First-principles data

Formula & Symmetry & Case & Functional & Result & experimental value \\
\hline
Ba4CaGe & P21/m & - & r2SCAN meta-GGA & density 3.66 g/cm³; cohesive energy 2.72 eV/atom; states at Fermi level 0.57 per eV per atom & - \\
AlNO$_4$ & P$\bar{1}$ & - & r2SCAN+rVV10 & density 2.58 g/cm³; energy above competing phases 67 meV/atom; cohesive energy 4.78 eV/atom & - \\
monoclinic Ga2S3 & Cc & - & r2SCAN meta-GGA & density 3.56 g/cm³; energy above competing phases -32 meV/atom; cohesive energy 3.72 eV/atom & density = 3.65 g/cm³ (298 K), cohesive energy = 3.92 eV per atom (heats of formation) \\
LaVMn$_2$ & P2$_1$/c & - & r2SCAN meta-GGA & density 6.08 g/cm³; energy above competing phases 39 meV/atom; cohesive energy 3.85 eV/atom; states at Fermi level 0.70 per eV per atom & - \\
Pd$_3$AgGe & P2$_1$/c & - & r2SCAN meta-GGA & density 10.59 g/cm³; energy above competing phases 24 meV/atom; cohesive energy 4.15 eV/atom; states at Fermi level 0.27 per eV per atom & - \\
Y$_2$GeO & I$\bar{4}$2d & - & r2SCAN meta-GGA & density 5.23 g/cm³; energy above competing phases 305 meV/atom; cohesive energy 5.64 eV/atom & - \\
Cs$_3$ScI$_6$ & P2$_1$/c & no spin & r2SCAN+U+rVV10 & density 4.11 g/cm³ & - \\
Cu$_3$FeGa$_2$Rh$_2$O$_9$ & P$\bar{6}$m2 & - & r2SCAN+U & density 6.36 g/cm³; energy above competing phases 46 meV/atom & - \\
zinc pyrovanadate & P2$_1$/c & - & r2SCAN meta-GGA & density 4.08 g/cm³; cohesive energy 5.16 eV/atom & - \\
CuMoO3 & C2/c & - & r2SCAN meta-GGA & density 5.83 g/cm³; energy above competing phases 68 meV/atom; cohesive energy 5.21 eV/atom & - \\
LaPrAl2O6 & Pmma & - & r2SCAN meta-GGA & density 6.59 g/cm³; energy above competing phases 1 meV/atom & - \\
CaPd$_5$C$_3$ & P$\bar{3}$ & - & r2SCAN meta-GGA & density 8.19 g/cm³; energy above competing phases 63 meV/atom; cohesive energy 5.24 eV/atom; states at Fermi level 0.62 per eV per atom & - \\
S & P21/c & - & r2SCAN+D4 & density 2.14 g/cm³ & S (rhombic α, Fddd): density = 2.07 g/cm³ (293 K) \\
PTO & Pbcm & - & r2SCAN meta-GGA & density 5.93 g/cm³; energy above competing phases 54 meV/atom; cohesive energy 5.70 eV/atom & PbTiO3 (P4mm): density = 7.94 g/cm³ \\
SrScZrN3 & P21/m & - & r2SCAN meta-GGA & density 5.46 g/cm³; energy above competing phases 31 meV/atom; cohesive energy 6.05 eV/atom & - \\
NiAuB & P4/nmm & - & r2SCAN meta-GGA & density 13.03 g/cm³; energy above competing phases 283 meV/atom; cohesive energy 4.64 eV/atom; states at Fermi level 0.32 per eV per atom & - \\
La3Ga2P & Cmmm & - & r2SCAN meta-GGA & density 5.65 g/cm³; energy above competing phases 40 meV/atom; cohesive energy 4.50 eV/atom; states at Fermi level 0.70 per eV per atom & - \\
ThCo$_2$Si$_2$ & I4/mmm & - & DFT (PBEsol) & density 8.85 g/cm³; energy above competing phases -57 meV/atom; states at Fermi level 0.67 per eV per atom & - \\
Fe$_4$Ir & I4/mmm & - & r2SCAN meta-GGA & density 11.05 g/cm³; energy above competing phases 20 meV/atom; cohesive energy 5.28 eV/atom; states at Fermi level 0.41 per eV per atom & - \\
GeSiS & Cmcm & - & r2SCAN+rVV10 & density 3.36 g/cm³; energy above competing phases 130 meV/atom; cohesive energy 4.23 eV/atom & - \\
Sc4CoPd3Sb4 & P-43m & - & r2SCAN meta-GGA & density 7.01 g/cm³; energy above competing phases 20 meV/atom; cohesive energy 4.63 eV/atom; states at Fermi level 0.41 per eV per atom & - \\
InAl$_3$O$_6$ & Pna2$_1$ & - & r2SCAN meta-GGA & density 4.81 g/cm³; energy above competing phases 44 meV/atom; cohesive energy 5.92 eV/atom & - \\
FrDy2AlO5 & P2 & - & r2SCAN meta-GGA & density 7.63 g/cm³; energy above competing phases 79 meV/atom & - \\
NiZn2Al & Amm2 & no spin & r2SCAN meta-GGA & density 6.63 g/cm³; cohesive energy 3.08 eV/atom; states at Fermi level 0.344 per eV per atom & - \\